Compound, Case, Functional, Remark, "Al 2p3/2 binding energy (referenced to the vacuum level of the adsorbate-free surface, calibrated to one measured line) [eV]"
non-crystalline Al2O3 carrying 7.2 OH per nm² of surface, "surface Al atom (bonded to 5 O, and to N of the adsorbate; 1.8 Å below the adsorbate-free surface's top heavy atom) beside intact adsorbed SiH3(NEt2), adsorbed at an areal density of 0.90/nm²", PBEsol ΔSCF on r2SCAN+rVV10 geometries, "its lab check passed, but had no case like this; one small patch, and a learned potential made the glass; the surface is metastable, as it has a lower form; its calibration, in a metal, may not carry over", 79.57